Calculations on a (100)-oriented tetragonal CuCa2O2Cl2 surface in I4/mmm, #139 (3.8 Å thin film) with PBE (remark: doubtful: it includes the strain energy of another functional's geometry) yield a γ_surf of 0.56 J m-2.
With PBEsol, we obtain for a (110)-oriented cubic SnPtMgLi surface in F-43m, #216 (6.8 Å thin film) a γ_surf of 1.00 J m-2.
With RPBE, we obtain for a (11-20)-oriented rhombohedral Al3Cu4 surface in R-3m, #166 (5.4 Å thin film) (remark: doubtful: it includes the strain energy of another functional's geometry) a γ_surf of 1.23 J m-2.
Calculations on the (0001) surface of LuAl3 in P63/mmc (9.2 Å film) with r2SCAN yield a γ_surf of 1.37 J m-2.
Calculations on a (001)-oriented monoclinic NiCoSi2 surface in P2_1, #4 (4.4 Å thin film) with SevenNet-0 (machine-learned potential) yield a γ_surf of 1.04 J m-2.
Calculations on a (100)-oriented tetragonal Pb4Pt surface in P4/nbm, #125 (13.4 Å thin film) with PBEsol yield a γ_surf of 0.67 J m-2.
Calculations on the (100) surface of SrCdGeTe4 in P-42m (21.0 Å film) with PET-OMat-S+D3(BJ) (machine-learned potential) yield a γ_surf of 0.33 J m-2.
With PBEsol, we obtain for a (100)-oriented alpha-PbO2-type GeO2 surface (8.7 Å thin film) a γ_surf of 1.67 J m-2.
With PBE, we obtain for a (110)-oriented cubic NiRuHf2 surface in Fm-3m, #225 (4.5 Å thin film) a γ_surf of 1.66 J m-2.
Calculations on the (10-10) surface of InAlO3 in P63/mmc (11.3 Å film) with PET-OMAD-S (machine-learned potential) yield a γ_surf of 1.10 J m-2.
With vdW-DF-cx, we obtain for the (100) surface of Co2ZrSi2 in I4/mmm (5.6 Å film) (remark: doubtful: it includes the strain energy of another functional's geometry) a γ_surf of 3.07 J m-2.
With PBE, we obtain for a (001)-oriented rock-salt BiY surface (19.0 Å thin film) a γ_surf of 0.47 J m-2.
Calculations on a (010)-oriented orthorhombic PtCoSi2 surface in Pmc2_1, #26 (17.7 Å thin film) with MACE-MPA-0 (machine-learned potential) yield a γ_surf of 1.89 J m-2.
With PET-OMat-S (machine-learned potential), we obtain for a (110)-oriented orthorhombic ordered Hf0.5Ti0.5GeSi surface in F222, #22 (6.5 Å thin film) a γ_surf of 1.43 J m-2.
Calculations on a (010)-oriented orthorhombic ordered Ni2Ge0.5Si0.5 surface in Pmn2_1, #31 (10.0 Å thin film) with PET-OMat-S (machine-learned potential) yield a γ_surf of 1.85 J m-2.
Calculations on a (100)-oriented monoclinic ordered W0.5Mo0.5Ni2 surface in C2/m, #12 (7.6 Å thin film) with PBEsol yield a γ_surf of 2.91 J m-2.
Calculations on a (010)-oriented monoclinic Sn3SeTe2 surface in C2/m, #12 (13.1 Å thin film) with TPSS (remark: doubtful: it includes the strain energy of another functional's geometry) yield a γ_surf of 0.24 J m-2.
With PBEsol, we obtain for a (001)-oriented beta-TaNO surface (5.1 Å thin film) a γ_surf of 1.72 J m-2.
With PBEsol, we obtain for a (100)-oriented tetragonal Ti4CN surface in I-4m2, #119 (8.3 Å thin film) a γ_surf of 2.03 J m-2.
Calculations on a (111)-oriented CaF2-type NiSi2 surface (15.6 Å thin film) with PBEsol yield a γ_surf of 1.22 J m-2.
With SevenNet-0 (machine-learned potential), we obtain for the (100) surface of IrO2 in P42/mnm (6.8 Å film) a γ_surf of 1.12 J m-2.
With PBEsol, we obtain for the (010) surface of Nb4As3P in Cm (5.1 Å film) a γ_surf of 2.65 J m-2.
Calculations on the (110) surface of chalcopyrite CuInS2 in I-42d (7.9 Å film) with PBEsol (remark: doubtful: it includes the strain energy of another functional's geometry) yield a γ_surf of 0.59 J m-2.
Calculations on a (110)-oriented tetragonal NbHfCN surface in P4/mmm, #123 (4.5 Å thin film) with PBE yield a γ_surf of 1.54 J m-2.